Computed values

orthorhombic Sr₂La₂O₅ [Cmce, #64] | r2SCAN meta-GGA | heat of formation -3.31 eV atom⁻¹